{"formula": "Ge3Si4Sn", "sg": "P3m1, trigonal", "case": "point defect Bi_Sn, 1 in 4", "xc": "DFT-PBEsol", "density of states within about 0.4 eV of the Fermi energy [states/eV per atom]": 0.167}
{"formula": "hexagonal La2O3", "sg": "P-3m1", "case": "(0001) surface, 18.6 Å film", "xc": "r2SCAN+D3(BJ)-ATM", "surface energy σ [J/m^2]": 0.94}
{"formula": "WMoS3Te", "sg": "Pm", "xc": "r2SCAN+D3(BJ)", "remark": "doubtful", "electron band mass [m0]": 0.68}
{"formula": "C2GeSi3", "sg": "C2, monoclinic", "case": "point defect V_Si^× (next to 3 C and 1 Ge), 36-atom cell, from the pure elements", "xc": "MACE-MPA-0 (machine-learned potential)", "E_f [eV]": 0.58}
{"formula": "GeRu", "sg": "Pm-3m, cubic", "case": "point defect Au_Ru, 1 in 16", "xc": "DFT (r2SCAN)", "remark": "doubtful", "substitution energy [eV]": 2.36}
{"formula": "cubic Na3SbSe4", "sg": "I-43m", "case": "(001) surface, 7.4 Å film", "xc": "DFT-PBE", "E_vac − E_VBM [eV]": 5.94}
{"formula": "Ag2CuSn(100) surface", "sg": "Pmmn, orthorhombic", "case": "4.7 Å film", "xc": "PET-OMat-S (machine-learned potential)", "surface energy σ [J/m^2]": 0.64}
{"formula": "AlInN4Sc2(010) surface", "sg": "Cm, monoclinic", "case": "6.3 Å film", "xc": "MACE-MPA-0 (machine-learned potential)", "surface energy σ [J/m^2]": 1.76}
{"formula": "NbTe4W", "sg": "P-6m2, hexagonal", "case": "point defect V_Te^× (next to 3 Nb), 24-atom cell", "xc": "DFT-PBEsol", "density of states within about 0.4 eV of the Fermi energy [states/eV per atom]": 0.266}
{"formula": "Mg3P2", "sg": "P-3m1, trigonal", "xc": "SevenNet-0 (machine-learned potential)", "heat of formation [eV/atom]": -0.64, "experiment": "Mg3P2 (Ia-3): formation enthalpy = -464 kJ/mol (298 K)"}
{"formula": "L10 FePt(101) surface", "case": "10.9 Å film", "xc": "DFT-PBEsol", "total magnetic moment per atom [μB per atom]": 1.64}
{"formula": "Au4InY", "sg": "F-43m, cubic", "xc": "DFT (LDA)", "density of states within about 0.4 eV of the Fermi energy [states/eV per atom]": 0.245}
{"formula": "BaSr3", "sg": "Fm-3m", "case": "neutral Ba vacancy, 32-atom cell, Ba-rich", "xc": "r2SCAN+SOC", "remark": "doubtful: it includes the strain energy of another functional's geometry", "E_f [eV]": 0.91}
{"formula": "Cd4SeTe3", "sg": "P3m1, trigonal", "xc": "mBJ", "theoretical largest Eg near the Fermi energy [eV]": 1.422, "theoretical highest occupied to lowest unoccupied eigenvalue gap [eV]": 1.422}
{"formula": "dhcp Al(0001) surface", "case": "4.7 Å film", "xc": "DFT (LDA)", "E_vac − EF [eV]": 4.34, "experiment": "Al (phase not stated): work function = 4.2 eV (mean of literature values)"}
{"formula": "TiSi2-type Ge2Ti(100) surface", "case": "5.0 Å film", "xc": "MACE-MPA-0 (machine-learned potential)", "surface energy σ [J/m^2]": 1.38}
{"formula": "Ga4In2S5Se", "case": "isolated sheet", "xc": "DFT-PBE", "cell parameter a [angstrom]": 3.754, "b-axis lattice constant [angstrom]": 19.53, "thickness d from the bottommost to the topmost atom [angstrom]": 5.196}
{"formula": "Ge2Si2TaTi(110) surface", "sg": "F222, orthorhombic", "case": "8.4 Å film", "xc": "DFT-PBEsol", "E_vac − EF [eV]": 4.26}
{"formula": "HfO8TiZr2", "sg": "Pm, monoclinic", "case": "point defect Li_i^×, 24-atom cell", "xc": "DFT-PBE", "largest displacement of a host atom [angstrom]": 0.218}
{"formula": "SnGe2Sb6S3Te9", "sg": "Cm", "xc": "PET-OMat-S (machine-learned potential)", "remark": "doubtful: it includes the strain energy of another functional's geometry", "GeSb2STe3–SnSb2STe3 mixing energy (R3m endmembers as reference) [meV atom⁻¹]": -0.492}
{"formula": "K3P", "sg": "P63/mmc, hexagonal", "xc": "PET-OMat-S (machine-learned potential)", "V/N [Å³/atom]": 36.3}
{"formula": "Pd4Al3Ge", "sg": "R3", "xc": "DFT-PBE", "remark": "doubtful: it includes the strain energy of another functional's geometry", "heat of formation [eV/atom]": -0.76}
{"formula": "BaCu", "sg": "P63/mmc, hexagonal", "xc": "PBE+D3(BJ)", "density of states within about 0.2 eV of the Fermi energy [states/eV per atom]": 0.599}
{"formula": "2H-MoTe2", "case": "isolated sheet, 4 layers", "xc": "rev-vdW-DF2", "average nearest-neighbor distance [angstrom]": 2.729, "thickness d from the bottommost to the topmost atom [angstrom]": 24.91, "average layer spacing d_avg [angstrom]": 7.096}